With r²SCAN, we obtain for GdIn (Pmmm, No. 47) a g(E_F) of 0.56 per eV per atom. Calculations on AlPV6 (Pm-3, No. 200) with r²SCAN yield a g(E_F) of 1.11 per eV per atom.